We ran r2SCAN+rVV10 shifted to the HSE06 gap on CuCd2GaSe4 (I-42m) and found that its theoretical onset above band gap is 0.06 eV, its onset of direct absorption at 10 per μm is 2.72 eV, its direct absorption at 589 nm is 6.2 per μm and its efficiency of an ideal solar cell 0.5 μm thick by direct absorption is 31.5 %.

We ran r2SCAN+U shifted to the HSE06 gap on V6O7F5 (P1) and found that its theoretical onset above band gap is 0.08 eV, its onset of direct absorption at 10 per μm is 1.49 eV, its direct absorption at 589 nm is 25 per μm and its efficiency of an ideal solar cell 0.5 μm thick by direct absorption is 30.4 %.

When CaMn2Bi2 (P21/m) is calculated with r2SCAN shifted to the HSE06 gap, the theoretical onset above band gap is 0.27 eV, the onset of direct absorption at 10 per μm is 1.34 eV, the direct absorption at 589 nm is 37 per μm and the efficiency of an ideal solar cell 0.5 μm thick by direct absorption is 6.6 %.

When Ba3WP4 (Pbca) is calculated with r2SCAN+rVV10 shifted to the HSE06 gap, the theoretical onset above band gap is 0.13 eV, the onset of direct absorption at 10 per μm is 1.72 eV, the direct absorption at 589 nm is 31 per μm and the efficiency of an ideal solar cell 0.5 μm thick by direct absorption is 30.2 %.

When rubidium hexafluorotungstate(V) (P-1) is calculated with r2SCAN+U shifted to the HSE06 gap, the theoretical onset above band gap is 3.96 eV, the onset of direct absorption at 10 per μm is 6.25 eV, the direct absorption at 589 nm is 0.021 per μm and the efficiency of an ideal solar cell 0.5 μm thick by direct absorption is 0.9 %.

We ran r2SCAN shifted to the HSE06 gap on Fe2Si3 (Pbcn) and found that its theoretical onset above band gap is 0.45 eV, its onset of direct absorption at 10 per μm is 1.95 eV, its direct absorption at 589 nm is 24 per μm and its efficiency of an ideal solar cell 0.5 μm thick by direct absorption is 20.3 %.

We ran r2SCAN+rVV10 shifted to the HSE06 gap on C2H10Cl2N2Pt (P4/mnc) and found that its theoretical onset above band gap is 2.17 eV, its onset of direct absorption at 10 per μm is 4.21 eV, its direct absorption at 589 nm is 0.11 per μm and its efficiency of an ideal solar cell 0.5 μm thick by direct absorption is 2.0 %.

When Bi4CdS7 (Cm) is calculated with r2SCAN+rVV10 shifted to the HSE06 gap, the theoretical onset above band gap is 0.29 eV, the onset of direct absorption at 10 per μm is 2.38 eV, the direct absorption at 589 nm is 1.9 per μm and the efficiency of an ideal solar cell 0.5 μm thick by direct absorption is 22.6 %.